CrI₆LiRb₂ (#164), (101̄0) slab, 20.5 Å thick film by TASK => net moment 0.30 μB per atom
AgCu₉ (#47) by r2SCAN+SOC => density of states within about 0.4 eV of the Fermi level 0.282 states/eV per atom
AgHfZn, (11-20) film, thickness ~9 Å, In replacing the outermost Ag atoms by HSE06 hybrid DFT => computed band gap 0.00 eV
Ge₂MnSc₂ (#127), (100) slab, 6.5 Å thick film by DFT (PBEsol) (remark: not the ground state) => surface energy 1.86 J/m²
OScY₃ (#166), N substitutional on O, 1 out of 7 by r2SCAN+rVV10 (remark: doubtful: it includes the strain energy of another functional's geometry) => substitution energy 2.73 eV
C14 Laves phase ScTc₂, neutral Tc vacancy defect (6-fold site), 36-atom supercell by DFT-LDA => density of states within about 0.4 eV of the Fermi level 0.979 states/eV per atom
CoFeSi (#164) by DFT (PBEsol) => volume 10.5 Å³ per atom
As₂Au₃La (#2), (010) slab, 14.1 Å thick film by HSE06 hybrid DFT (remark: doubtful: it includes the strain energy of another functional's geometry) => surface energy 0.39 J/m²
In₂La₆O (#225) by r2SCAN meta-GGA => density of states within about 0.4 eV of the Fermi level 0.994 states/eV per atom
BiCaFe₂O₆ (#146) by PBEsol+DMFT => largest lasting moment of a d shell in the paramagnet 4.223 μB, largest instantaneous moment of a d shell 4.322 μB
AlAsGa₂S₃ (#8) by DFT-LDA => computed band gap 0.90 eV
Cu₅Pd₄ (#139), (110) slab, 11.3 Å thick film by r2SCAN+rVV10 => surface energy 2.02 J/m²